First-principles data

compound  symmetry  theory  maximum local spin moment [μB]
monoclinic Fe5PO8  C2  PBE+U  3.860